formula  space group  theory  density of electronic states g(E) within roughly 0.2 eV on either side of the Fermi level [states/eV per atom]
Ni-Cu-Al compound Ni2CuAl4  No. 12  HSE  0.252